Compound & Space group & Method & Formation energy [eV/atom] \\
\hline
CdGaIBr4 & C2/m & r2SCAN+rVV10 & -0.82 \\
orthorhombic C8H6O5Zn & Pca21 & r2SCAN+rVV10 & -0.62 \\
hexagonal Mg10Zn3In3 & P-62m & DFT (r2SCAN) & -0.06 \\
orthorhombic Y2NiRhAl & Imm2 & DFT (r2SCAN) & -0.73 \\
tetragonal Hf2Ni2Cu & P4/mbm & DFT (r2SCAN) & -0.36 \\
monoclinic CdPdCl4 & P21/c & r2SCAN+rVV10 & -1.03 \\
tetragonal RbK3Te2 & P-4m2 & r2SCAN+rVV10 & -1.20 \\
Cs4CdP2 & R-3m & r2SCAN+rVV10 & -0.47 \\